{"formula": "bare Ru(0001)", "case": "Ru atom (in C8H10O2Ru; bonded to 6 C, and to 2 Ru of the surface) of the adsorbed product of the step Ru(dmbd)(CO)3 → Ru(dmbd)(CO)2* + CO* (dmbd = 2,3-dimethylbutadiene), coverage 0.99 per nm²", "xc": "PBEsol ΔSCF on r2SCAN+rVV10 geometries", "remark": "its lab check passed, but had no case like this; the product may have lower forms; less sure for a transition metal in a compound", "binding energy of the Ru 3d5/2 photoemission line (zero at the Fermi level, calibrated using one measured line) [eV]": 280.03, "Ru 3d5/2 chemical shift referenced to the substrate's own Ru 3d5/2 line [eV]": 0.04}
{"formula": "SiH3(NMe2) adsorbed on Si0.5Ge0.5(100), with OH on each dimer's Si and H on its Ge, on alternate sides of the row", "case": "coverage 0.82 per nm², intact", "xc": "r2SCAN+rVV10", "remark": "not checked against measurements; one random arrangement of the alloy", "Ead (negative values indicate attraction to the surface) [eV]": -0.69}
{"formula": "amorphous In-Ga oxide (In:Ga = 1:5)", "case": "Ga atom (bonded to 4 O; 3.40 Å from the defect) at an O vacancy (charge +2; the missing O was bonded to 1 In and 2 Ga; nearest metals Ga at 2.0 Å, In at 2.4 Å, Ga at 2.5 Å, Ga at 3.4 Å and Ga at 3.7 Å)", "xc": "r2SCAN meta-GGA", "remark": "not checked against measurements; a learned potential made the glass; the structure isn't a minimum in HSE06; includes a lasting rearrangement of the glass; without the cell's charged background, about 0.2 eV higher per unit of positive charge; with the core hole its sign may differ", "ΔEB(Ga 1s, initial state) with respect to the pristine-film Ga average [eV]": 0.23, "Ga 1s binding energy shift in the initial-state approximation, relative to the same atom without the defect [eV]": 0.15}
{"formula": "HCO(ads) → CH(ads) + O(ads) on NiAl(110) with mixed Al/Ni termination", "xc": "harmonic transition-state theory on r2SCAN+rVV10//rev-vdW-DF2", "remark": "the same calculation in rev-vdW-DF2 missed its lab check on barriers", "log10 of the forward rate coefficient in s⁻¹ at 200 °C": 6.9, "log10 of the forward rate coefficient in s⁻¹ at 300 °C": 7.9, "log10 of the forward rate coefficient in s⁻¹ at 400 °C": 8.6, "log10 of the reverse rate coefficient in s⁻¹ per surface site at 300 °C, for unit coverages of the reacting species": -1.8}
{"formula": "interstitial O at the coincidence interface of RhAl(110) with O-terminated α-quartz SiO2(0001)", "case": "one solute atom per 1.25 nm², with SiO₂ strained 0.9% and -1.1% to fit a 10:6 surface-cell match at 0° rotation", "xc": "DFT (PBEsol)", "remark": "the same calculation in r2SCAN missed its lab check; an idealized interface, with no sites tried inside the SiO2; the partner has distorted; the conductor would break within itself first; the fracture surfaces are metastable; the bare oxygen-rich face may have a lower form", "change in ideal work of separation per segregant atom, Rice-Wang thermodynamic model, segregant on the RhAl fracture surface (negative if embrittling) [eV]": -0.92}
{"formula": "the gas-phase dissociative ionization e⁻ + ReI4 → ReI3⁺ + I + 2 e⁻", "xc": "r2SCAN-D4//ωB97X-D3(BJ)", "remark": "not checked against measurements", "thermochemical reaction threshold ΔE(0 K) [eV]": 9.78}
{"formula": "wz-Al₀.₆₇Sc₀.₃₃N with O impurities on 6.25% of anion lattice sites, compensated by vacancies on 2.08% of cation lattice sites", "case": "no applied stress, one SQS realization with cell contents Al₃₁Sc₁₆N₄₅O₃", "xc": "DFT (PBEsol)", "piezoelectrically stiffened longitudinal sound velocity along the c axis [km s⁻¹]": 8.35}
{"formula": "beta-trisilicon tetranitride", "case": "vacancy–H defect pair (V_N–Hᵢ), charge -3, Cs symmetry, atom: the defect's H, with 1 Si as neighbours", "xc": "r2SCAN meta-GGA", "Einstein wavenumber ν̃_E in the stiffest direction with the remaining atoms held fixed [cm⁻¹]": 1746, "ν̃_E (intermediate-stiffness axis, all other atoms fixed) [cm⁻¹]": 972, "ν̃_E (softest axis, all other atoms fixed) [cm⁻¹]": 778}
{"formula": "BaAl2Si2", "sg": "I4/mmm", "case": "r2SCAN structure", "xc": "PBEsol + Boltzmann transport with a constant relaxation time", "remark": "the same calculation in r2SCAN missed its lab check on Hall coefficients for a constant mean free path; a component's sign depends on the scattering that is assumed", "weak-field ordinary Hall coefficient at 295 K with the magnetic field along the a axis [×10⁻¹⁰ m³/C]": 0.559, "ordinary Hall resistivity per unit field ρH/B at 295 K for weak B along c (negative for electron-like conduction) [×10⁻¹⁰ m³/C]": 2.40, "low-field ordinary Hall constant at 295 K, averaged over field directions (positive if hole-like) [×10⁻¹⁰ m³/C]": 1.17}
{"formula": "wurtzite-type AlN containing Zr at 6.25% of cation sites and charge-balancing cation vacancies at 2.08% of cation sites", "case": "(0001) film, equibiaxial strain -1%, one SQS realization, cell contents Al₄₄Zr₃N₄₈", "xc": "r2SCAN+rVV10", "remark": "not checked against measurements", "ε11^S (static, ⊥ c)": 8.22, "static k value along c at fixed strain": 11.61}
{"formula": "OH-terminated amorphous TiO₂ (4.1 OH nm⁻²)", "case": "MoO2Cl2 adsorbed on a full inhibitor layer of trimethoxy(propyl)silane (bound by Si(nPr)(OMe)3 + H* → SiC5H13O2* + CH4O; 2.0 per nm²), surface cell area 1.46 nm²", "xc": "transition-state theory on HSE06-D3(BJ)//r2SCAN+rVV10", "remark": "not checked against measurements; one patch of a glass that a learned potential made; with estimated vibrations", "Arrhenius desorption activation energy of the intact molecule at 400 °C [eV]": 1.58, "log10[k_des,mol (s⁻¹)] at 250 °C": 2.6, "log10[k_des,mol (s⁻¹)] at 400 °C": 6.0, "log10[k_des,mol (s⁻¹)] at 550 °C": 8.2}
{"formula": "amorphous HfO₂ with a surface OH density of 6.7 nm⁻²", "case": "B atom (bonded to 3 Cl, and to O of the surface) of intact adsorbed BCl3, areal coverage of 0.84 per square nanometer", "xc": "r2SCAN on r2SCAN+rVV10 geometries", "remark": "one small patch, and a learned potential made the glass; a bond of the surface opens", "B Bader charge (ground state) [e]": 2.12, "final-state partial charge on B from Bader analysis, including the charge of the core hole [e]": 1.05, "increase in the adsorbate's Bader electron population with the core hole (an overestimate of the charge transfer)": 0.47}
{"formula": "oxygen vacancy in amorphous In–Zn–O (In:Zn = 1:2)", "case": "avg. over sites", "xc": "HSE06 hybrid DFT", "remark": "a learned potential made the glass; not checked against measurements; the RPA puts such levels lower in energy; leaves out sites that trap nothing, so probably too deep for the whole film; some of its traps are shallow in r2SCAN, and may ionise in a larger cell", "(+2/0) transition level below the conduction band [eV]": -0.25, "(+2/0) charge transition level below the conduction band minimum, after any downhill hop in each charge state [eV]": -0.50, "+2/0 transition level below the conduction band, with both charges kept at one site [eV]": -0.10}
{"formula": "gas-phase ion-pair formation e⁻ + Nb(NtBu)H3 → Nb(NtBu)H2⁺ (rearranged) + H⁻ + e⁻", "xc": "ωB97M-V//ωB97X-D3(BJ)", "remark": "not checked against measurements; unsure, as CCSD(T) disagrees; a ground state's spin is unsure", "thermochemical reaction threshold ΔE(0 K) [eV]": 9.12}
{"formula": "reaction Ir(EtCp)(cod)* → Ir(EtCp)* + cod* on Al/Ir-terminated IrAl(110)", "case": "cod: 1,5-cyclooctadiene", "xc": "harmonic transition-state theory on rev-vdW-DF2", "remark": "this method missed its lab check on barriers; the path may rise further; only an estimate, as no saddle converged", "log10 of the forward rate coefficient in s⁻¹ at 200 °C": 0.3, "log10 of the forward rate coefficient in s⁻¹ at 300 °C": 2.3, "log10 of the forward rate coefficient in s⁻¹ at 400 °C": 3.7, "log10 of the reverse rate coefficient in s⁻¹ per surface site at 300 °C, for unit coverages of the reacting species": -13.1, "base-10 logarithm of the reactive sticking coefficient at 300 °C": -7.3}
{"formula": "ScAl₇N₈", "sg": "Cm", "case": "Ru-for-Sc substitution (Ru_Sc), chemically ordered alloy", "xc": "r2SCAN with HSE06 band edges", "upper limit of the stable charge-state range [e]": 3, "lower limit of the stable charge states [e]": -2}